Calculated properties

Crystal, System, Theory, Remark, Result
"C54-TiSi2(111) surface step Si3H8(a) → SiH3SiHSiH3(a) + H(a) (Si-terminated, 4.4 CH3CH(CH3)O/nm² preadsorbed)", 1.36 nm² cell, harmonic transition-state theory on optB88-vdW//rev-vdW-DF2, "the same calculation in rev-vdW-DF2 missed its lab check on clean surfaces' barriers; the surface itself rearranges; the layer rearranges into a lower form than its reference; an adsorbed state may be short-lived; it may split as it lands; the layer has a lower arrangement that the search missed; counts from the reactant's rearranged layer; the top may be too high, as its layer is in a higher form than the reactant's; the search may have missed a lower arrangement of the layer", base-10 logarithm of the forward reaction rate constant in s⁻¹ at 200 °C -13.5; base-10 logarithm of the forward reaction rate constant in s⁻¹ at 300 °C -9.6; base-10 logarithm of the forward reaction rate constant in s⁻¹ at 400 °C -6.7
near-interfacial C_i defect in the SiO2-on-4H-SiC(1-100) structure, "1.1 Å into the amorphous SiO2 from interface 1, bonded to 1 C + 1 O at charge +2, bonded to 1 O at charge -2", HISS, one site in one model; includes a wider rearrangement of the stack; its rebonding leaves an atom further out short of a bond; the same calculation in HSE06 missed its lab check, effective correlation energy U_eff at charge state +1 2.04 eV; effective correlation energy U_eff at charge state 0 1.11 eV; effective correlation energy U_eff at charge state -1 0.84 eV